We ran r2SCAN on Ir3S8 (space group R-3, #148) and found that its ⟨V_Bader⟩(Ir) is 15.3 Å³ and its ⟨V_Bader⟩(S) is 17.2 Å³.
When Y2Zn3Ge4 (space group Cmce, #64) is calculated with r2SCAN, the ⟨V_Bader⟩(Y) is 16.1 Å³, the ⟨V_Bader⟩(Zn) is 14.7 Å³ and the ⟨V_Bader⟩(Ge) is 23.0 Å³.
When CuZn2 (space group Pnma, #62) is calculated with r2SCAN, the ⟨V_Bader⟩(Cu) is 13.0 Å³ and the ⟨V_Bader⟩(Zn) is 12.9 Å³.
When La2Ni15Al2 (space group R-3m, #166) is calculated with r2SCAN, the ⟨V_Bader⟩(La) is 19.2 Å³, the ⟨V_Bader⟩(Ni) is 13.0 Å³ and the ⟨V_Bader⟩(Al) is 7.4 Å³.
We ran r2SCAN+rVV10 on La8Sb3PTe4 (space group R-3m) and found that its ⟨V_Bader⟩(La) is 24.4 Å³, its ⟨V_Bader⟩(Sb) is 43.2 Å³, its ⟨V_Bader⟩(P) is 35.4 Å³ and its ⟨V_Bader⟩(Te) is 43.7 Å³.
We ran r2SCAN on YScCu2 (space group P4/mmm, #123) and found that its ⟨V_Bader⟩(Y) is 16.8 Å³, its ⟨V_Bader⟩(Sc) is 11.7 Å³ and its ⟨V_Bader⟩(Cu) is 23.4 Å³.
When Ca2Cu4AlSi3 (space group P-4m2, #115) is calculated with r2SCAN, the ⟨V_Bader⟩(Ca) is 13.0 Å³, the ⟨V_Bader⟩(Cu) is 17.2 Å³, the ⟨V_Bader⟩(Al) is 9.6 Å³ and the ⟨V_Bader⟩(Si) is 19.4 Å³.
When Zr2Ag3Al2 (space group Cmmm) is calculated with r2SCAN, the ⟨V_Bader⟩(Zr) is 16.5 Å³, the ⟨V_Bader⟩(Ag) is 20.6 Å³ and the ⟨V_Bader⟩(Al) is 17.1 Å³.
We ran r2SCAN on NbFe4Pt (space group F-43m) and found that its ⟨V_Bader⟩(Nb) is 13.5 Å³, its ⟨V_Bader⟩(Fe) is 11.4 Å³ and its ⟨V_Bader⟩(Pt) is 19.7 Å³.
When C24H36N2O4S2 (space group P-1, #2) is calculated with r2SCAN+rVV10, the ⟨V_Bader⟩(C) is 9.7 Å³, the ⟨V_Bader⟩(H) is 6.7 Å³, the ⟨V_Bader⟩(O) is 17.7 Å³, the ⟨V_Bader⟩(N) is 10.8 Å³ and the ⟨V_Bader⟩(S) is 5.5 Å³.
When BaSr5O6 (space group C2/m, #12) is calculated with r2SCAN, the ⟨V_Bader⟩(Ba) is 23.6 Å³, the ⟨V_Bader⟩(Sr) is 17.2 Å³ and the ⟨V_Bader⟩(O) is 17.4 Å³.
When LiTlZrCl6 (space group P-31c, #163) is calculated with r2SCAN+rVV10, the ⟨V_Bader⟩(Li) is 3.6 Å³, the ⟨V_Bader⟩(Tl) is 32.3 Å³, the ⟨V_Bader⟩(Zr) is 11.7 Å³ and the ⟨V_Bader⟩(Cl) is 32.8 Å³.
We ran r2SCAN on Ca2Au9Sn (space group R-3m, #166) and found that its ⟨V_Bader⟩(Ca) is 13.9 Å³, its ⟨V_Bader⟩(Au) is 21.8 Å³ and its ⟨V_Bader⟩(Sn) is 26.2 Å³.
We ran r2SCAN on YPt3As (space group I4mm, #107) and found that its ⟨V_Bader⟩(Y) is 14.8 Å³, its ⟨V_Bader⟩(Pt) is 20.3 Å³ and its ⟨V_Bader⟩(As) is 15.5 Å³.
We ran r2SCAN on Mg6Pd2Au (space group P-3m1) and found that its ⟨V_Bader⟩(Mg) is 7.0 Å³, its ⟨V_Bader⟩(Pd) is 42.7 Å³ and its ⟨V_Bader⟩(Au) is 34.8 Å³.
We ran r2SCAN+rVV10 on Sr4Ag3Bi8 (space group P-4m2, #115) and found that its ⟨V_Bader⟩(Sr) is 19.9 Å³, its ⟨V_Bader⟩(Ag) is 23.2 Å³ and its ⟨V_Bader⟩(Bi) is 38.3 Å³.